When neutral H_i in Ca2Rh3As [R-3m] (supercell of 24 atoms) is calculated with DFT (PBEsol), the density of states within about 0.4 eV of the Fermi energy is 0.518 states/eV per atom.
We ran PET-OMat-S (machine-learned potential) on SrRh2Ga2 [I4/mmm] and found that its elastic stiffness c44 is 36.40 GPa, its ν_H is 0.256, its polycrystalline longitudinal sound velocity is 4.074 km/s, its transverse wave speed c_T in a polycrystalline solid is 2.333 km/s and its Debye temperature from elastic constants is 285.0 K.
When the (001) face of Na3NbSe4 [I-43m] (11.0 Å thick) is calculated with DFT (PBEsol), the surface energy is 0.23 J/m^2.
We ran DFT (r2SCAN) on Cl_Se in Pd5ZnSe [P4/mmm] (sublattice concentration 1/4) and found that its substitution energy is 1.47 eV.
When Ag_Ni in Ni2AuSn4 [R-3m] (sublattice concentration 1/8) is calculated with BEEF-vdW, the density of states within about 0.4 eV of the Fermi energy is 0.427 states/eV per atom.
When neutral Si_Mn (next to 10 Mn and 2 Si) in Mn5Si [P-62m] (supercell of 36 atoms) is calculated with HSE12s, the density of states within about 0.4 eV of the Fermi energy is 0.531 states/eV per atom.
We ran hybrid DFT (HSE06) on Ag_Cu in AuCu3 [P6_3/mmc] (sublattice concentration 1/18) and found that its substitution energy is 0.30 eV.
We ran HISS on the (11-20) face of Au2GeSb [R-3m] (5.9 Å thick) and found that its work function φ is 4.85 eV.
We ran BEEF-vdW on the (110) face of Ga2SiS [I-42d] (9.8 Å thick) and found that its EA is 4.38 eV.
We ran DFT (PBEsol) on ScAl2 [P6_3/mmc] and found that its density of states within about 0.4 eV of the Fermi energy is 0.597 states/eV per atom.
When the (010) face of SrScCuTe3 [P2_1/m] (4.2 Å thick) is calculated with HSEsol, the ionization potential (IP) is 5.89 eV.
We ran N12 on the (11-20) surface of Ta3NbC2N2 [P-6m2] (4.5 Å film) and found that its work function φ is 3.77 eV.
We ran MS-PBEl on TiV2C2 [Immm] and found that its density of states within about 0.2 eV of the Fermi energy is 0.380 states/eV per atom.
When neutral Zn_Sn in ordered Cd0.5Zn1.5SnO4 [R-3m] (supercell of 28 atoms) is calculated with TASK, the net spin magnetic moment per cell is 1.998 Bohr magnetons and the maximum spin magnetic moment on a single atom is 0.355 Bohr magnetons.
When a neutral Au-on-Ga antisite (4-fold site) in Ca2MgAu4Ga3 [P-4m2] (30-atom cell) is calculated with HSE03, the density of states within about 0.4 eV of the Fermi energy is 0.379 states/eV per atom.
When the (001) surface of SrAuP [P213] (9.8 Å film) is calculated with PBEsol+D3, the EA is 3.14 eV.